{"compound": "reaction O₂* → 2 O* on Ir(211) precovered with 1.6 MeCp per nm²", "system": "1.82 nm² of surface per periodic cell", "method": "RPBE//rev-vdW-DF2", "remark": "no saddle was found on the path; the clean surface's value is doubtful; the clean surface's cell may differ in width", "E_max(covered) − E_max(clean) along the proposed path, each referenced to the gas [eV]": -0.06}